Formula & Symmetry & System & Functional & Remark & Substitutional energy [eV] \\
\hline
Ca2PtAu & Fm-3m & Zr substituting for Ca, 1 in 16 & r2SCAN+SOC & doubtful: it includes the strain energy of another functional's geometry & -0.06 \\
β-gallium selenide & P63/mmc & C_Se center, 1 out of 16 & vdW-DF & doubtful: it includes the strain energy of another functional's geometry & 4.01 \\
AgGa2Se4 & I-4 & Cd_Ga center (site 2 of 2), 1 out of 10 & DFT-r2SCAN & doubtful: it includes the strain energy of another functional's geometry & 1.13 \\
rhombohedral potassium niobate & - & S_O center, 1 out of 21 & DFT-PBEsol & doubtful: the cell isn't fully relaxed & 3.80 \\
PtPdTe3S & - & Ni_Pt center in a sheet, 1 out of 4 & r2SCAN+rVV10 & - & 0.51 \\
Sn2PtS6 & C2/m & P_S center (next to 1 Pt and 2 Sn), 1 out of 18 & MS2 & doubtful: it includes the strain energy of another functional's geometry & 2.09 \\
IrPd3Al4 & R3 & Pt_Ir center, 1 out of 4 & optB88-vdW & doubtful: it includes the strain energy of another functional's geometry & -0.49 \\
3R-silver indium oxide & - & Ga_Ag center, 1 out of 7 & DFT-PBEsol & - & -0.81 \\
Cs2Ni3S4 & P63/mmc & Bi_Ni center, 1 out of 12 & MACE-MPA-0 (machine-learned potential) & - & 1.84 \\
wurtzite aluminum nitride & P63mc & Cr_Al center, 1 out of 36 & DFT-PBEsol & - & 3.73 \\
TaMo3 & P4/mmm & V substituting for Mo (site 1 of 4), 1 in 24 & DFT-PBEsol & - & 0.27 \\
ZrTa2 & P63/mmc & W_Ta center (6-fold site), 1 out of 24 & r2SCAN+D3(BJ) & doubtful: it includes the strain energy of another functional's geometry & -0.34 \\
Sr2CaNi7B2 & C2/m & Pt_Ni center (6-fold site), 1 out of 21 & rev-vdW-DF2 & doubtful: it includes the strain energy of another functional's geometry & -1.64 \\
Cu2CdGeSe2Te2 & Fmm2 & Bi_Te center, 1 out of 8 & DFT-PBEsol & - & 1.15 \\
Cu2ZnGeTe4 & I-4 & W substituting for Cu (site 2 of 2), 1 in 8 & DFT-PBEsol & - & 3.20 \\
B2 PdIn & - & Nb_In center, 1 out of 16 & DFT-r2SCAN & - & 1.39 \\
CaPtPdIn & F-43m & Cd substituting for Ca, 1 in 8 & r2SCAN+SOC & - & 0.79 \\
SrGa3Al4 & P4/mmm & Si_Al center, 1 out of 16 & WC & doubtful: it includes the strain energy of another functional's geometry & 0.48 \\
six-layer hexagonal barium ruthenate & - & Rb_Ba center (site 1 of 2), 1 out of 6 & DFT-r2SCAN & - & 3.36 \\
MgIn2Bi & P4/mmm & Tl_In center, 1 out of 16 & DFT-PBEsol & doubtful & -0.03 \\
ordered BiSbS1.5Te1.5 & - & Zr_Bi center in a sheet, 1 out of 4 & r2SCAN+rVV10 & doubtful: it includes the strain energy of another functional's geometry & -2.66 \\
β-Ti3Au & - & W_Au center, 1 out of 8 & MACE-MPA-0 (machine-learned potential) & - & 1.89 \\
ZnIn2Se4 & - & Ga substituting for Zn in a sheet, 1 in 4 & DFT-r2SCAN & - & -0.27 \\
ordered Rb1.5K0.5AuSb & Pm & Sr_Rb center (site 1 of 3), 1 out of 12 & DFT-r2SCAN & doubtful & 0.38 \\
beta-molybdenum disilicide & - & Te_Si center, 1 out of 18 & PET-MAD-S 1.6 (machine-learned potential) & - & 3.57 \\
Zr5Ni4Al & P4/m & Nb_Zr center (4-fold site), 1 out of 15 & DFT-r2SCAN & - & 0.65 \\
Mg3Cd3S4Te2 & P3m1 & Br_Te center (next to 3 Cd and 1 Mg), 1 out of 8 & PBEsol+D3(BJ) & doubtful: it includes the strain energy of another functional's geometry & -0.60 \\
In2Al2BAs5 & R3m & Pb_In center (site 2 of 2), 1 out of 8 & MACE-MPA-0 (machine-learned potential) & - & 0.97 \\
Ti4RuNi3Si4 & Pm & Sb_Si center (site 4 of 4), 1 out of 8 & DFT-PBEsol & - & 1.22 \\
Ti6Pt7Al16 & Fm-3m & Au_Pt center (site 1 of 2), 1 out of 7 & DFT-HSE06 & - & 2.28 \\
Pd4CuIn3 & P4/mmm & Cd substituting for Pd (8-fold site), 1 in 16 & DFT-PBEsol & - & 1.68 \\
ZrCl2I2 & P2/c & Br_Cl center, 1 out of 12 & r2SCAN+D3(BJ) & - & 0.44 \\